Calculated properties

| formula | case | functional | remark | activation barrier from the adsorbed reactant [eV] | reverse activation barrier from the separately adsorbed products [eV] | energy of the transition state relative to the gas-phase reactant [eV] | energy of the transition state less that on the clean surface, both relative to the gas [eV] |
|---|---|---|---|---|---|---|---|
| the reaction H2O* → OH* + H* on Ru(10-15) precovered with 8.9 O per nm² | 1.35 nm² cell | RPBE//rev-vdW-DF2 | the layer rearranges into a higher form than its reference, and a lower one may exist; the search may have missed a lower arrangement of the layer | 1.60 | 0.99 | 1.16 | 0.87 |